Simulation summary

At the GGA-PBE level, the Ga_B defect (next to 1 N) in B2NP (R3m) (1/26 substitution) shows a calculated largest eigenvalue gap in the neighborhood of the Fermi level of 0.233 eV and a calculated HOMO-LUMO gap of 0.233 eV.